First-principles data

DFT-PBEsol run on rhombohedral TiHfCN (R3m), (11-20) slab, 9.4 Å thick layer finished: ⟨d_NN⟩ = 2.087 Å, separation of the film's two opposite outermost atomic planes = 7.833 Å, shortest interatomic contact = 1.991 Å
DFT-PBE run on rhombohedral In2PSb (R3m), (11-20) slab, 6.7 Å thick layer finished: ⟨d_NN⟩ = 2.646 Å, separation of the film's two opposite outermost atomic planes = 5.277 Å, shortest interatomic contact = 2.547 Å
DFT-PBEsol run on MgZnO2, (11-20)-oriented slab, around 8 Å thick, {110} surface in the parent cubic setting, substitutional Ge on the outermost Mg sites finished: ⟨d_NN⟩ = 1.978 Å, thickness d from the bottommost to the topmost atom = 6.187 Å, d_NN between a substituted site and the rest of the film = 2.010 Å
DFT-r2SCAN run on CaCuP (P63/mmc), (11-20) surface, 4.0 Å film finished: ⟨d_NN⟩ = 2.402 Å, separation of the film's two opposite outermost atomic planes = 1.853 Å, shortest interatomic contact = 2.204 Å
DFT-PBE run on SrCaGe (Pnma), (001) surface, 18.4 Å film finished: ⟨d_NN⟩ = 3.102 Å, separation of the film's two opposite outermost atomic planes = 16.97 Å, shortest interatomic contact = 3.002 Å
DFT-PBEsol run on hexagonal CdSe, (11-20) slab, 6.5 Å thick layer finished: ⟨d_NN⟩ = 2.581 Å, separation of the film's two opposite outermost atomic planes = 4.616 Å, shortest interatomic contact = 2.557 Å
DFT-PBE run on InNbO4 (P2/c), (001) surface, 10.4 Å film finished: ⟨d_NN⟩ = 1.946 Å, separation of the film's two opposite outermost atomic planes = 9.541 Å, shortest interatomic contact = 1.815 Å
DFT-PBE run on Hf2TaNbC4 (P4/mmm), (110) surface, 6.8 Å film finished: ⟨d_NN⟩ = 2.220 Å, separation of the film's two opposite outermost atomic planes = 4.618 Å, shortest interatomic contact = 2.103 Å
DFT-PBEsol run on CsNiCl3 (P63/mmc), (11-20) surface, 14.2 Å film finished: ⟨d_NN⟩ = 2.567 Å, separation of the film's two opposite outermost atomic planes = 13.66 Å, shortest interatomic contact = 2.311 Å
DFT-PBEsol run on cubic K (Im-3m), (111) slab, 10.5 Å thick layer finished: ⟨d_NN⟩ = 4.413 Å, separation of the film's two opposite outermost atomic planes = 9.029 Å, shortest interatomic contact = 4.337 Å
DFT-PBE run on FeCoNi (P2/m), (001) surface, 18.2 Å film finished: ⟨d_NN⟩ = 2.439 Å, separation of the film's two opposite outermost atomic planes = 16.25 Å, shortest interatomic contact = 2.411 Å
DFT-PBEsol run on rhombohedral Zn3S2Se (R3m), (11-20) slab, 5.8 Å thick layer finished: ⟨d_NN⟩ = 2.290 Å, separation of the film's two opposite outermost atomic planes = 4.317 Å, shortest interatomic contact = 2.237 Å
DFT-PBE run on eta-Hf3N2 (R-3m), (11-20) slab, 11.3 Å thick layer finished: ⟨d_NN⟩ = 2.189 Å, separation of the film's two opposite outermost atomic planes = 9.616 Å, shortest interatomic contact = 2.051 Å
DFT-PBEsol run on Nb3Au2, (001)-oriented slab, about 8 Å thick, with zinc in place of the outermost gold finished: ⟨d_NN⟩ = 2.781 Å, thickness d from the bottommost to the topmost atom = 5.796 Å, d_NN between a substituted site and the rest of the film = 2.775 Å
DFT-PBEsol run on PdNiGeSi (Pmn21), (100) surface, 3.4 Å film finished: ⟨d_NN⟩ = 2.243 Å, separation of the film's two opposite outermost atomic planes = 2.232 Å, shortest interatomic contact = 2.166 Å
DFT-PBEsol run on rock-salt RbBr, (110) slab, 12.1 Å thick layer finished: ⟨d_NN⟩ = 3.356 Å, separation of the film's two opposite outermost atomic planes = 9.588 Å, shortest interatomic contact = 3.325 Å
DFT-PBEsol run on wurtzite AlSb, (11-20) slab, 13.1 Å thick layer finished: ⟨d_NN⟩ = 2.652 Å, separation of the film's two opposite outermost atomic planes = 11.36 Å, shortest interatomic contact = 2.625 Å
DFT-r2SCAN run on Bi2NbVO8 (I-4m2), (100) surface, 11.1 Å film finished: ⟨d_NN⟩ = 1.870 Å, separation of the film's two opposite outermost atomic planes = 10.09 Å, shortest interatomic contact = 1.668 Å
DFT-PBEsol run on orthorhombic ZrTi2N3 (Immm), (010) slab, 6.5 Å thick layer finished: ⟨d_NN⟩ = 2.088 Å, separation of the film's two opposite outermost atomic planes = 4.496 Å, shortest interatomic contact = 2.007 Å
DFT-PBEsol run on EuTe (Fm-3m), (001) surface, 15.9 Å film finished: ⟨d_NN⟩ = 3.154 Å, separation of the film's two opposite outermost atomic planes = 12.94 Å, shortest interatomic contact = 3.107 Å
DFT-PBEsol run on ilmenite-type MgSnO3, (11-20) slab, 7.9 Å thick layer finished: ⟨d_NN⟩ = 2.007 Å, separation of the film's two opposite outermost atomic planes = 7.312 Å, shortest interatomic contact = 1.914 Å
DFT-PBEsol run on rhombohedral NiCu2Al (R-3m), (11-20) slab, 5.2 Å thick layer finished: ⟨d_NN⟩ = 2.407 Å, separation of the film's two opposite outermost atomic planes = 4.234 Å, shortest interatomic contact = 2.316 Å
DFT-PBE run on PbF2 (Fm-3m), (111) surface, 6.9 Å film finished: ⟨d_NN⟩ = 2.449 Å, separation of the film's two opposite outermost atomic planes = 4.728 Å, shortest interatomic contact = 2.404 Å
DFT-PBE run on rhombohedral In2Al3AsSb4 (R3m), (11-20) slab, 8.9 Å thick layer finished: ⟨d_NN⟩ = 2.668 Å, separation of the film's two opposite outermost atomic planes = 7.773 Å, shortest interatomic contact = 2.492 Å
DFT-PBE run on CaF2, (010)-oriented slab, about 8 Å thick, with bromine in place of the outermost fluorine finished: ⟨d_NN⟩ = 2.372 Å, thickness d from the bottommost to the topmost atom = 8.639 Å, d_NN between a substituted site and the rest of the film = 2.729 Å
DFT-PBEsol run on tetragonal TaSTe (I-4m2), (001) slab, 5.2 Å thick layer finished: ⟨d_NN⟩ = 2.511 Å, separation of the film's two opposite outermost atomic planes = 3.836 Å, shortest interatomic contact = 2.356 Å
DFT-PBEsol run on CsCl-type NiMn, (110) slab, 10.1 Å thick layer finished: ⟨d_NN⟩ = 2.440 Å, separation of the film's two opposite outermost atomic planes = 8.232 Å, shortest interatomic contact = 2.371 Å
DFT-PBE run on hexagonal close-packed Pt, (11-20) slab, 6.9 Å thick layer finished: ⟨d_NN⟩ = 2.607 Å, separation of the film's two opposite outermost atomic planes = 5.194 Å, shortest interatomic contact = 2.597 Å
DFT-PBE run on FeCl2 (P42/mnm), (100) surface, 8.9 Å film (remark: not the ground state) finished: ⟨d_NN⟩ = 2.409 Å, separation of the film's two opposite outermost atomic planes = 8.318 Å, shortest interatomic contact = 2.368 Å
DFT (LDA) run on orthorhombic IrPtGe2 (Pmn2_1), (010) slab, 11.0 Å thick layer finished: ⟨d_NN⟩ = 2.449 Å, separation of the film's two opposite outermost atomic planes = 10.02 Å, shortest interatomic contact = 2.421 Å
DFT-r2SCAN run on monoclinic Al5GaSb6 (Cm), (010) slab, 6.6 Å thick layer finished: ⟨d_NN⟩ = 2.666 Å, separation of the film's two opposite outermost atomic planes = 4.881 Å, shortest interatomic contact = 2.652 Å
DFT-PBE run on rhombohedral RhCo (R-3m), (11-20) slab, 6.6 Å thick layer finished: ⟨d_NN⟩ = 2.498 Å, separation of the film's two opposite outermost atomic planes = 5.184 Å, shortest interatomic contact = 2.398 Å